DFT results

Calculations on Sr substituting for Y in YNbO4 in P21 (1 in 4) with DFT-PBEsol yield a unit-cell edge length a of 5.188 Å, a unit cell dimension b of 5.177 Å, a lattice parameter c of 5.407 Å, a mean distance between the dopant and its 7 nearest neighbours of 2.459 Å and a relative change in volume per atom of 2.119 %. With DFT-r2SCAN, we obtain for a substitutional Li impurity at the Na site in nitratine (nitrate of soda) in R-3c (1 in every 8 substituted) a unit-cell edge length a of 5.014 Å, a lattice parameter c of 16.12 Å, a mean distance between the dopant and its 6 nearest neighbours of 2.190 Å and a relative change in volume per atom of -2.758 %.